Simulation summary

| Crystal | Symmetry | Case | Theory | Longest center-to-vertex distance in the Nb coordination polyhedron [angstrom] | Average transverse strain [%] |
|---|---|---|---|---|---|
| niobium molybdenum sulfide (NbMo3S8) | Pmm2 | uniaxial strain ∥ [001]: +1.5% | r2SCAN+D3(BJ) | 2.462 | -0.275 |